First-principles data

| Formula | Space group | System | Theory | Mean atomic volume [A^3/atom] |
|---|---|---|---|---|
| triclinic Mg₂Cd₂ZnS₅ | P1, No. 1 | P1 ordering, 60% unlike pairs | HSE06 | 23.1 |
| tetragonal Hg₂Pt₂Ga | P4/mbm, No. 127 | - | PBEsol | 18.1 |
| tetragonal TiCo₂P₂ | I4/mmm, No. 139 | - | MACE-MPA-0 (machine-learned potential) | 11.9 |
| tetragonal Zr₂Ta₃NbN₂ | P4mm, No. 99 | -1.6% equibiaxial strain in (001) | PBEsol | 14.8 |
| orthorhombic carbon diselenide | Cmce, No. 64 | pressurized to 1 GPa | HSE06+D3 | 28.0 |
| HfScCu2Si2 | P21/m | - | PBEsol | 15.0 |
| orthorhombic Sn₄S₃Te | Amm2, No. 38 | - | PBEsol | 25.6 |
| orthorhombic K₂Ru₄As₃P | Amm2, No. 38 | - | r2SCAN | 21.3 |